DFT results

With r²SCAN with HSE06 band edges, we obtain for a missing iridium atom in skutterudite iridium triphosphide (in the growth regime where the defect forms most readily) (remark: further charges may be stable) a formation energy with the Fermi level at midgap of 2.12 eV.

Calculations on Al on Mg's site in CaMgGe2O6 [C2/c] (in the growth that favours it most) with r²SCAN with HSE06 band edges yield a formation energy with the Fermi level at midgap of -0.40 eV.

With r²SCAN+rVV10 with HSE06 band edges, we obtain for interstitial sodium in NaBr·2H$_{2}$O [P2$_{1}$/c] (in the growth regime where the defect forms most readily) (remark: further charges may be stable) a formation energy with the Fermi level at midgap of 0.74 eV.

Calculations on a chlorine-for-oxygen substitution in ZrGe$_{2}$O$_{6}$ [C2/c] (8f (0.13, 0.49, 0.95), growth conditions giving the lowest defect formation energy) with r²SCAN with HSE06 band edges yield a formation energy with the Fermi level at midgap of 0.60 eV.

With r²SCAN with HSE06 band edges, we obtain for Si on Al's site in InAl3As4 [P-43m] (in the growth that favours it most) (remark: further charges may be stable) a formation energy with the Fermi level at midgap of 0.52 eV.

With r²SCAN with HSE06 band edges, we obtain for Cl on O's site in Al2Sn(BO3)2F2 [I41/amd] (site 32i at 0.1 0.13 0.72, in the growth that favours it most) a formation energy with the Fermi level at midgap of 2.41 eV.

Calculations on a thallium-for-lead substitution in beta-lead(II) tellurite (in the growth regime where the defect forms most readily) with r²SCAN with HSE06 band edges yield a formation energy with the Fermi level at midgap of 0.44 eV.

With r²SCAN with HSE06 band edges, we obtain for interstitial oxygen in BT2 (BaTi$_{2}$O$_{5}$) [Pnma] (in the growth regime where the defect forms most readily) a formation energy with the Fermi level at midgap of 1.96 eV.